Simulation summary

* amorphous InGaZnO4 cooled from the melt at 3 K/ps, Zn atom (neighbours O at 1.97, 2.05, 2.14 and 2.32 Å; H at 1.65 Å; nearest metal Zn at 2.70 Å; 1.65 Å from the defect) at interstitial H (charge -1; as H on metal; nearest metals Zn at 1.6 Å, Zn at 1.8 Å, Ga at 3.0 Å, Zn at 3.4 Å and Zn at 3.4 Å): LAK ΔSCF on r2SCAN geometries (remark: not checked against measurements; a learned potential made the glass; usually not the lowest form at this charge; includes a lasting rearrangement of the glass; without the cell's charged background, about 0.2 eV higher per unit of positive charge) EB(Zn 2p) − ⟨EB(Zn 2p, defect-free film)⟩ 0.17 eV